Calculated properties

With HSE06-D3(BJ)//r²SCAN+rVV10, we obtain for the etch step (*Ge)2(*GeH)Si(OH) + HBr(g) → (*Ge)2(*GeH)SiBr + H2O(g) (HBr replacing OH) on Si0.5Ge0.5(100) surface with OH on the Si atom and H on the Ge atom of every dimer, on alternating sides of the dimer row (at the Si that starts bonded to O at 1.66, Ge at 2.39, Ge at 2.39 and Ge at 2.46 Å, whose 1.66 Å bond breaks, 1.22 nm² cell) (remark: not checked against measurements; one random arrangement of the alloy) an adsorption energy before reaction (negative if bound) of -0.47 eV, a reaction energy (from the separated reactants to the separated products) of -0.43 eV, a reaction energy (from the separated reactants to the adsorbed products, before desorption) of -0.82 eV and a desorption energy of the gaseous product of 0.39 eV. With ωB97M-V//r²SCAN+rVV10, we obtain for the etch step *Hf + *NH2 + HF(g) → *Hf-F + NH3(g) (HF turning NH2 into NH3) on aminated monoclinic HfO2(001), with 3.8 bridging NH2 and 3.8 bridging OH per nm² (1.06 nm² cell) (remark: not checked against measurements; the surface is metastable, as it has a lower form) an adsorption energy before reaction (negative if bound) of -0.37 eV, a reaction energy (from the separated reactants to the separated products) of -0.22 eV, a reaction energy (from the separated reactants to the separated products, at the best site found) of -1.06 eV and a reaction energy (from the separated reactants to the adsorbed products, before desorption) of -1.48 eV. Calculations on the etch step (*Si)2(*SiF)SiF + H2O(g) → (*Si)2(*SiF)Si(OH) + HF(g) (H2O replacing F) on Si(100)-(2×1), with one F on each dimer atom (1.18 nm² cell) with rev-vdW-DF2//r²SCAN+rVV10 (remark: not checked against measurements) yield an adsorption energy before reaction (negative if bound) of -0.55 eV, a reaction energy (from the separated reactants to the separated products) of 0.26 eV, a reaction energy (from the separated reactants to the adsorbed products, before desorption) of -0.24 eV and a desorption energy of the gaseous product of 0.50 eV. With HSE06-D3(BJ)//r²SCAN+rVV10 with a CCSD(T) cluster correction, we obtain for the reaction O-H* + SiHCl3 → O-SiCl3* + H2 (first ligand exchange) on α-cristobalite SiO2(101) with 4.9 single silanols per nm² (1.63 nm² cell) (remark: not checked against measurements) an adsorption energy before reaction (negative if bound) of -0.50 eV, a reaction energy (from the separated reactants to the separated products) of -1.37 eV, a reaction energy (from the separated reactants to the adsorbed products, before desorption) of -1.43 eV and a desorption energy of the gaseous product of 0.06 eV. Calculations on the reaction BH3(g) → BH2* + H* (dissociative adsorption) at the two atoms of one dimer (bare Si and bare Si) on clean Si(001)-2×1, with one Ga atom just under the site (2.36 nm² cell) with RPBE//r²SCAN+rVV10 (remark: not checked against measurements) yield an adsorption energy before reaction (negative if bound) of -1.65 eV and a reaction energy (from the separated reactants to the product) of -1.58 eV. Calculations on the reaction Ga(CH3)3(g) → Ga(CH3)2* + CH3* (dissociative adsorption; Ga(CH3)2 goes to the N atom and CH3 to the Al atom) at two bonded surface atoms (bare Al and bare N) on clean AlN (11-20) (1.07 nm² cell) with HSE06-D3(BJ)//r²SCAN+rVV10 (remark: not checked against measurements) yield an adsorption energy before reaction (negative if bound) of -2.57 eV and a reaction energy (from the separated reactants to the product, at the best site found) of -2.19 eV. Calculations on the reaction N-H* + SiMe3Cl → N-SiMe2Cl* + CH4 (first ligand exchange) on β-Si3N4(0001) bearing 6.0 NH2 groups and 6.0 NH groups per nm² (1.50 nm² cell) with rev-vdW-DF2//r²SCAN+rVV10 (remark: not checked against measurements) yield an adsorption energy before reaction (negative if bound) of -0.40 eV, a reaction energy (from the separated reactants to the separated products) of -1.00 eV, a reaction energy (from the separated reactants to the adsorbed products, before desorption) of -1.14 eV and a desorption energy of the gaseous product of 0.14 eV. Calculations on the reaction SiH3CH3(g) → SiH2CH3* + H* (dissociative adsorption) at two bonded surface atoms (bare Ge and bare Ge) on Ge(110) surface with its remaining dangling bonds terminated by H (1.36 nm² cell) with HSE06-D3(BJ)//r²SCAN+rVV10 with a CCSD(T) cluster correction (remark: not checked against measurements) yield an adsorption energy before reaction (negative if bound) of -0.44 eV and a reaction energy (from the separated reactants to the product) of -1.78 eV. Calculations on the reaction O-H* + Hf(MeCp)2Me(OMe) → O-Hf(MeCp)2(OMe)* + CH4 (first ligand exchange) on OH-terminated α-Al2O3(0001) with a bridging-OH coverage of 15.3 per nm² (1.37 nm² cell) with HSE06-D3(BJ)//r²SCAN+rVV10 (remark: not checked against measurements) yield an adsorption energy before reaction (negative if bound) of -1.12 eV, a reaction energy (from the separated reactants to the separated products) of -1.32 eV, a reaction energy (from the separated reactants to the separated products, at the best site found) of -2.16 eV, a reaction energy (from the separated reactants to the adsorbed products, before desorption) of -1.58 eV and a desorption energy of the gaseous product of 0.26 eV. Calculations on the etch step CH2F2(g) → CH2F (on 1 N) + F (on 1 Ga) (CH2F2 breaking its C-F bond) on pristine GaN(10-10) (0.99 nm² cell) with HSE06-D3(BJ)//r²SCAN+rVV10 (remark: not checked against measurements) yield an adsorption energy before reaction (negative if bound) of -0.58 eV and a reaction energy (from the separated reactants to the product) of -2.63 eV. With RPBE//r²SCAN+rVV10, we obtain for the etch step *TiF2 + HF(g) → *TiF2-F + H (on 1 O) (HF splitting its H-F bond; once the site has reacted with 2 HF) on adsorbate-free anatase TiO2(101) (1.16 nm² cell) (remark: not checked against measurements) an adsorption energy before reaction (negative if bound) of -0.22 eV and a reaction energy (from the separated reactants to the product) of -0.09 eV. With ωB97M-V//r²SCAN+rVV10, we obtain for the reaction MoO2Cl2 → MoO2Cl* + Cl* (dissociative adsorption) on bare hexagonal La2O3(0001) (1.20 nm² cell) (remark: not checked against measurements) an adsorption energy before reaction (negative if bound) of -2.52 eV and a reaction energy (from the separated reactants to the product) of -3.09 eV. With r²SCAN+rVV10, we obtain for the etch step (*C)3Si(OH) + HBr(g) → (*C)3SiBr + H2O(g) (HBr replacing OH) on 4H-SiC(0001) slab with one OH adsorbed on each top-layer Si atom (0.98 nm² cell) (remark: not checked against measurements; on the hexagonally stacked one of this polytype's two terraces) an adsorption energy before reaction (negative if bound) of -0.32 eV, a reaction energy (from the separated reactants to the separated products) of 0.52 eV, a reaction energy (from the separated reactants to the adsorbed products, before desorption) of 0.02 eV and a desorption energy of the gaseous product of 0.50 eV. With RPBE//r²SCAN+rVV10, we obtain for the etch step CF4(g) → CF3 (on 1 Ru) + F (on 3 Ru) (CF4 breaking its C-F bond) on bare Ru(0001) (1.01 nm² cell) (remark: not checked against measurements) an adsorption energy before reaction (negative if bound) of 0.19 eV and a reaction energy (from the separated reactants to the product) of 0.17 eV. Calculations on the ligand transfer O* + Htfac → O-H* + tfac* (tfac = trifluoroacetylacetonate), which hands tfac to a top In atom (originally bonded to 5 O) on adsorbate-free In2O3(111) (bixbyite) (1.78 nm² cell) with ωB97M-V//r²SCAN+rVV10 (remark: not checked against measurements) yield an adsorption energy before reaction (negative if bound) of -1.40 eV, a reaction energy (from the separated reactants to the product) of -1.64 eV and a reaction energy (from the separated reactants to the product, in the surface's lowest form found) of -2.38 eV. With HSE06-D3(BJ)//r²SCAN+rVV10, we obtain for the reaction Zn(CH3)2(g) + H* → ZnCH3* + CH4(g) (exchange with a surface group; the molecule's C atom bonds to the surface group's H atom, and the rest of the molecule stays on the surface) at a surface P atom on H-terminated GaP(001)-(2×2) (one H on each dimer, 1.18 nm² cell) (remark: not checked against measurements) an adsorption energy before reaction (negative if bound) of -0.63 eV, a reaction energy (from the separated reactants to the separated products) of -1.27 eV, a reaction energy (from the separated reactants to the adsorbed products, before desorption) of -1.45 eV and a desorption energy of the gaseous product of 0.18 eV. With rev-vdW-DF2//r²SCAN+rVV10, we obtain for the etch step SF6(g) → 3 F (each on 1 Rh) + SF3 (near the surface, with no covalent bond to it), where the SF3 is held as a cation (SF6 breaking its S-F bond) on (111)-oriented rhodium with a clean surface (0.99 nm² cell) (remark: not checked against measurements; its electronic state is in doubt; r2SCAN+rVV10's magnetism here may be an artefact) an adsorption energy before reaction (negative if bound) of -0.19 eV and a reaction energy (from the separated reactants to the product) of -1.80 eV. Calculations on the etch step HBr(g) → Br (on 3 Au) + H (on 1 Au) (HBr breaking its H-Br bond) on (111)-oriented gold with a clean surface (1.16 nm² cell) with RPBE//r²SCAN+rVV10 (remark: not checked against measurements) yield an adsorption energy before reaction (negative if bound) of 0.14 eV and a reaction energy (from the separated reactants to the product) of 0.41 eV. With RPBE//r²SCAN+rVV10, we obtain for the ligand transfer F* + SiCl4 → Cl* + SiFCl3, which hands Cl to a top Hf atom (originally bonded to 6 F) on HfOF2 (amorphous) (1.39 nm² cell) (remark: not checked against measurements; one site of one small amorphous model) an adsorption energy before reaction (negative if bound) of 0.70 eV, a reaction energy (from the separated reactants to the separated products) of -0.04 eV, a reaction energy (from the separated reactants to the adsorbed products, before desorption) of 0.13 eV, a desorption energy of the gaseous product of -0.17 eV and a reaction energy (from the separated reactants to the separated products, in the surface's lowest form found) of -0.16 eV. With HSE06-D3(BJ)//r²SCAN+rVV10, we obtain for the etch step CF3I(g) → CF3 (on 2 Mg and 1 O) + I (on 2 Mg) (CF3I breaking its C-I bond) on pristine MgO(100) (1.41 nm² cell) (remark: not checked against measurements) an adsorption energy before reaction (negative if bound) of -0.55 eV and a reaction energy (from the separated reactants to the product) of -1.86 eV.